Calculations on the fourth transition state in the aqueous cleavage of the Ti-N bond of Ti(OH)3-NH2 (a cluster model of the oxidised surface of a nitride of Ti) by H2O2 (keeping its O-O bond) (3 further explicit waters, etchant at 1 mol/L, a path on which the metal first binds the new group; at this point: Ti-N breaks) with ωB97M-V/SMD//B3LYP-D4 yield a Wiberg bond index of the Ti–N bond to the leaving group of 0.09.

With ωB97M-V/SMD//B3LYP-D4, we obtain for the first transition state in the aqueous cleavage of the Ti-N bond of TiF3-NH2 (a cluster model of the oxidised surface of a nitride of Ti) by HF with H3O⁺ (3 further explicit waters, etchant at 1 mol/L, its parts already together, a path on which the metal first binds the new group; at this point: Ti-F forms and H transfer) a Wiberg bond index of the Ti–N bond to the leaving group of 0.48 and a Wiberg bond index (WBI) for the incipient Ti–F bond of 0.13.